Calculated properties

BaPdGe2 (R-3m) / r2SCAN / unscreened intraband plasma energy 3.89 eV / lowest unscreened intraband plasma energy over electric-field directions 2.77 eV / lowest bulk plasmon energy 11.86 eV / solar absorptivity of the opaque material 52 % / visible light transmittance of a 10 nm film 38 % / spectral width of the hyperbolic regime 0.00 eV
WTbC2 (Pnma) / r2SCAN / unscreened intraband plasma energy 3.20 eV / lowest unscreened intraband plasma energy over electric-field directions 2.46 eV / lowest bulk plasmon energy 17.05 eV / solar absorptivity of the opaque material 50 % / visible light transmittance of a 10 nm film 27 % / spectral width of the hyperbolic regime 0.00 eV